Calculated properties

crystal  space group  case  functional  theoretical band gap [eV]  experiment
Sc2Ga3AlN6  C2/m  (100) surface, 4.5 Å film  HISS+SOC  1.25  -
intermetallic Au4Ag3In2  C2/m, no. 12  -  HSEsol  0.00  -
GeIrP  Pmn21, no. 31  (110) surface, 10.1 Å thick film  hybrid DFT (HSE06)  0.00  -
LaSnO (lanthanum tin oxide)  -  (100) slab, about 10 Å thick, orientation given in the ordered crystal's axes, with lutetium in place of the outermost lanthanum  hybrid DFT (HSE06)  0.00  -
BrF6HgP  P1, no. 1  free-standing 2D crystal, 1-layer  HSE12+SOC  4.18  -
double perovskite CoFeLa2O6  R-3, no. 148  -  DFT (PBEsol)  0.15  -
intermetallic Au2Al  Pnma, no. 62  -  MS-B86bl  0.00  Au2Al (phase not stated): band gap = 0 eV (metallic, no gap)
TaAu5  C2/m  (100) surface, 11.9 Å film  HISS  0.00  -
TaNiP (tantalum nickel phosphide)  Pnma, no. 62  (100) surface, 6.0 Å thick film  HISS  0.00  -
intermetallic Sc5AuCu4  P4/mmm, no. 123  (110) surface, 9.2 Å thick film  DFT (LDA)  0.00  -
InBN2  I-42d  (110) surface, 4.8 Å film  HSEsol  1.45  -
intermetallic Ba2SrAg  R3m, no. 160  (11-20) surface, 6.8 Å thick film  HISS  0.00  -